Simulation summary

Calculations on an atomically thin sheet of Bi$_{2}$Sb$_{2}$Se$_{3}$Te$_{3}$ in Cm (1 layer) with SevenNet-l3i5+D3(BJ) (machine-learned potential) yield a formation energy of -0.2 eV per atom.

When SiO2 (P42/mnm) is measured, the formation enthalpy is -874.4 kJ/mol (stishovite, 298 K). Calculations on rutile-type silica with r2SCAN+D4 (remark: doubtful: it includes the strain energy of another functional's geometry) yield a formation energy of -3.0 eV per atom.

With GGA-PBEsol, we obtain for Ti$_{3}$CN$_{2}$ in Immm a formation energy of -1.7 eV per atom.

With SevenNet-0 (machine-learned potential), we obtain for Cu$_{2}$InAlO$_{4}$ in P-6m2 a formation energy of -1.5 eV per atom.